[r2SCAN+rVV10] charge-compensated La-doped tetragonal Hf0.75Zr0.25O2 (P42/nmc) with La on 12.5% of cation sites and vacancies on 3.12% of O sites, zero pressure, one Hf21Zr7La4O62 SQS (remark: this method missed its lab check; the tetragonal cell is distorted, and is tetragonal only on average; nearer to cubic than to tetragonal): relative energy (polar Pca2_1 phase = 0) = -21.6 meV per formula unit
[r²SCAN] Cr-doped m-Hf0.5Zr0.5O2 (P21/c), 12.5 cat% Cr, with 3.12% compensating O vacancies, zero pressure, one Hf14Zr14Cr4O62 SQS (remark: not checked against measurements): relative energy (polar Pca2_1 phase = 0) = -58.7 meV per formula unit
[HSE06 on r2SCAN+rVV10 geometries] orthorhombic antipolar ZrO2 (space group No. 61, Pbca) containing germanium on 6.25% and titanium on 6.25% of its cation sites, zero pressure, one Zr28Ge2Ti2O64 SQS (remark: not checked against measurements; the polar phase is strongly distorted): relative energy (polar Pca2_1 phase = 0) = 47.7 meV per formula unit
[r2SCAN+rVV10] ZrO2 in the tetragonal P42/nmc structure with 1.56% N and 1.56% H on the anion sublattice, Zr32O62NH supercell, cell shape and volume relaxed to zero stress (remark: this method missed its lab check): relative energy (polar Pca2_1 phase = 0) = 25.1 meV per formula unit